Relaxed structures from a DFT study of a recoiling Al atom in AlSb (F-43m); bonded to 4 Sb, 144-atom cell at 0 K, 3° from pointing at a bonded neighbour, on a line that passes 0.1 Å from the Sb atom 2.7 Å ahead

They can include metastable forms, forms that only their symmetry keeps from distorting, and reference structures, such as a clean host or a free molecule. Many lattices were held, and may come from another functional. Learned potentials proposed many of the starting structures, and made any amorphous part.

A supercell after a recoil (72 Al and 72 Sb atoms), relaxed in r2SCAN:
144
Lattice="12.3627 -9.272 -9.272 12.3627 -9.272 9.272 -12.3627 -9.272 9.272" pbc="T T T"
Sb 10.824 -10.758 -7.711
Al 9.301 -9.195 -6.156
Al 12.452 -12.107 -6.075
Sb 10.839 -13.826 -4.555
Sb 7.747 -10.76 -4.624
Sb 16.83 -13.657 -4.386
Sb 14.132 -10.967 -4.389
Al 18.5 -15.331 -3.162
Al 6.189 -15.415 -3.054
Al 6.201 -9.219 -3.056
Al 9.226 -12.211 -2.944
Al 12.445 -15.349 -2.838
Sb 14.124 -13.665 -1.696
Sb 4.665 -16.972 -1.501
Sb 10.82 -16.986 -1.491
Sb 17.039 -16.88 -1.493
Sb 7.747 -13.895 -1.495
Sb 4.672 -10.788 -1.518
Sb 10.909 -10.771 -1.503
Sb 7.764 -7.693 -1.517
Sb 4.671 -4.615 -1.52
Al 0.023 -18.471 0.039
Al 18.56 -18.482 0.021
Al 3.107 -15.429 0.041
Al 15.376 -15.325 -0.03
Al 12.459 -12.428 -0.029
Al 0.021 -12.348 0.038
Al 6.205 -12.327 0.049
Al 3.129 -9.243 0.027
Al 9.318 -9.248 0.02
Al 0.062 -6.094 -0.036
Al 6.232 -6.146 0.041
Al 3.241 -2.928 -0.03
Al 6.198 -18.522 0.059
Al 12.388 -18.502 0.066
Al 9.299 -15.428 0.07
Sb 17.021 -13.858 1.535
Sb 13.94 -10.791 1.527
Sb 10.841 -20.062 1.588
Sb 17.027 -20.039 1.572
Sb 1.581 -16.971 1.6
Sb 7.742 -16.971 1.596
Sb 13.941 -16.94 1.572
Sb 20.104 -16.944 1.571
Sb -1.534 -13.885 1.571
Sb 4.658 -13.884 1.583
Sb 10.848 -13.863 1.576
Sb 1.586 -10.795 1.569
Sb 7.765 -10.784 1.575
Sb -1.492 -7.66 1.611
Sb 4.667 -7.701 1.567
Sb 1.622 -4.533 1.578
Sb 4.678 -20.035 1.663
Al 12.385 -21.61 3.126
Al 18.551 -21.591 3.128
Al 9.267 -18.542 3.141
Al 15.468 -18.498 3.114
Al 0.015 -15.426 3.117
Al 6.181 -15.446 3.147
Al 12.374 -15.424 3.116
Al 18.541 -15.395 3.096
Al 3.11 -12.35 3.136
Al -3.067 -12.342 3.122
Al 9.301 -12.335 3.126
Al 15.474 -12.325 3.079
Al 6.231 -9.228 3.12
Al 6.138 -21.706 3.211
Al 3.014 -18.573 3.217
Al 0.058 -9.309 3.173
Al -3.142 -6.103 3.162
Al 0.109 -6.067 3.19
Al 3.321 -6.066 3.204
Sb 13.929 -13.864 4.647
Sb 10.831 -23.142 4.668
Sb 17.013 -23.147 4.665
Sb 7.709 -20.068 4.677
Sb 13.938 -20.057 4.665
Sb -1.511 -16.963 4.68
Sb 4.655 -17.003 4.682
Sb 10.828 -16.971 4.658
Sb 17.017 -16.956 4.661
Sb -4.624 -13.876 4.664
Sb 1.569 -13.894 4.675
Sb 7.741 -13.874 4.664
Sb -1.531 -10.808 4.698
Sb 4.67 -10.786 4.651
Sb 10.844 -10.771 4.658
Sb -4.622 -7.707 4.688
Sb 1.613 -7.69 4.73
Sb 7.739 -7.673 4.678
Al 0.101 -18.569 6.115
Al 12.383 -24.686 6.202
Al 9.262 -21.601 6.212
Al 15.476 -21.598 6.216
Al 12.383 -18.503 6.196
Al 3.113 -15.46 6.219
Al -3.061 -15.413 6.206
Al 9.294 -15.418 6.201
Al 15.469 -15.402 6.193
Al 0.04 -12.35 6.229
Al -6.159 -12.317 6.202
Al 6.205 -12.334 6.224
Al 12.401 -12.312 6.191
Al -3.078 -9.253 6.238
Al 9.295 -9.223 6.201
Al 6.137 -18.587 6.29
Al 3.238 -9.293 6.333
Sb 4.518 -20.208 7.607
Sb 7.707 -23.134 7.745
Sb 13.948 -16.972 7.749
Sb 7.745 -16.947 7.747
Sb 10.833 -13.844 7.737
Sb 10.836 -26.22 7.751
Sb 13.937 -23.151 7.755
Sb 10.864 -20.061 7.753
Sb 1.579 -17.013 7.752
Sb -1.515 -13.883 7.769
Sb 4.655 -13.887 7.752
Sb -4.621 -10.798 7.778
Sb 1.565 -10.782 7.778
Sb 7.744 -10.765 7.75
Sb 13.924 -10.759 7.759
Al 6.141 -21.521 9.227
Al 3.193 -18.586 9.228
Al 9.224 -18.573 9.234
Al 9.264 -24.668 9.272
Al 0.046 -15.453 9.283
Al 6.192 -15.43 9.312
Al -3.065 -12.343 9.318
Al 3.128 -12.341 9.315
Al 9.29 -12.302 9.292
Sb -1.515 -16.967 10.848
Sb 4.644 -16.978 10.836
Sb 1.564 -13.883 10.844
Sb 7.737 -13.847 10.833
Sb 7.752 -20.062 10.864
Sb -4.621 -13.864 10.87
Al 0.045 -18.532 12.36
Al 6.193 -18.502 12.382
Al -3.071 -15.427 12.388
Al 3.114 -15.43 12.383
Sb 4.651 -20.061 13.924
Sb 1.561 -16.968 13.93
Al 3.126 -18.498 15.47
